In the lab, CsNa2 (P63/mmc) shows a = 7.861, c = 13.062 Å (MgZn2 type (C14)).
Q: What does r2SCAN give for C14 Laves phase CsNa2 in P63/mmc?
A: The a is 7.875 Å and the cell length c is 13.075 Å.

Task: estimate the r²SCAN+rVV10 result for HF adsorption on Si(100)-2×1 with a single F on each atom of every dimer (molecular adsorption, coverage 0.85 nm⁻²).
Answer: energy cost of deforming the surface to its adsorbed geometry 0.02 eV, E_def(adsorbate) 0.01 eV, interaction energy of the deformed adsorbate and surface -0.45 eV, nonlocal correlation contribution to the adsorption energy (dispersion) -0.10 eV, change in vibrational zero-point energy (ZPE) due to adsorption 0.06 eV and maximum adsorbate vibrational wavenumber (harmonic approximation) 3887 1/cm

Q: What does transition-state theory on r²SCAN+rVV10 give for the reaction Ru(EtCp)2 → C14H17Ru* + H* (by C-H scission; Ru(EtCp)2 = bis(ethylcyclopentadienyl)ruthenium) at a full inhibitor layer of bis(dimethylamino)dimethylsilane (bound by SiMe2(NMe2)2 → SiC6H17N2* + ½ H2; 2.0 per nm²) on bare Mo(110) (1.54 nm² cell, gas at 10 Pa) (remark: not checked against measurements; an unconfirmed saddle; the inhibitors move aside, over an unknown barrier; with estimated vibrations)?
A: The Arrhenius Ea of the reaction from the adsorbed state at 250 °C is 0.77 eV, the log10 of the prefactor of the reaction from the adsorbed state in s⁻¹ at 250 °C is 12.9, the log10 of the first-order rate constant for reaction of the adsorbed species, in s⁻¹, at 250 °C is 5.5, the log10 kr (reverse reaction, kr in s⁻¹) at 250 °C is 0.8 and the log10 of the reactive sticking probability at 250 °C is -6.3.

Task: estimate the PBE0-D3(BJ)/SMD//B3LYP-D4 result for the reaction of the F⁻ anion with the silicon nitride model compound Si(NH2)2F-NHSiH3 to break the Si–N bond under aqueous conditions (6 extra explicit H2O, [etchant] = 1 M, associative pathway) (remark: this method missed its lab check).
Answer: free energy of the pre-reaction complex with respect to the isolated reactants at 25 °C 6.9 kJ mol⁻¹, ΔG‡(TS1) vs. separated reactants (Si–O formation, 25 °C) 42.1 kJ mol⁻¹, free-energy difference at 25 °C (first intermediate, an adduct, minus separated reactants) 32.1 kJ mol⁻¹, free energy of the second transition state (2 hydrogen transfers) with respect to the isolated reactants at 25 °C 45.0 kJ mol⁻¹, Gibbs free energy of the second intermediate (adduct) relative to the separated reactants at 25 °C 36.8 kJ mol⁻¹ and Gibbs free energy change at 25 °C from the isolated reactants to the third transition state (transfer of hydrogen) 39.7 kJ mol⁻¹